With PBEsol ΔSCF on r2SCAN geometries, we obtain for a Mo atom (bonded to 1 H at 1.89 Å and 8 Mo at 2.62 to 3.19 Å; bonded to the added H; in the electrode's outer plane) at H on O's site (1.0 Å outside the electrode's outer plane) in a stack of Mo(110)/a-Al$_2$O$_3$/Mo(110) stack with 6.2 extra O atoms per nm² (remark: atoms' shifts narrowly missed their lab check; one small model of the interface; the stack has a lower, rebuilt form) a core-level Mo 3d binding-energy shift (relative to the same atom without the defect) of -0.14 eV, an initial-state part of the Mo 3d shift (relative to the same atom without the defect) of -0.12 eV and a final-state (screening) part of the Mo 3d shift (relative to the same atom without the defect) of -0.02 eV.

Calculations on a Mo atom (bonded to 5 S at 2.36 to 2.40 Å and 1 Cl at 2.81 Å; bonded to the added Cl; 3.0 Å into the monolayer MoS2 from the other interface) at Cl on S's site with added H (charge 0; spin moment 2 μB; 0.5 Å into the monolayer MoS2 from the interface) in a stack of amorphous HfO$_2$/monolayer MoS$_2$ stack with r2SCAN ΔSCF on HSE06+D3(BJ) geometries (remark: atoms' shifts narrowly missed their lab check; one small model of the interface; the mean of any spin-split line) yield a core-level Mo 3d binding-energy shift (relative to the same atom without the defect) of -0.73 eV.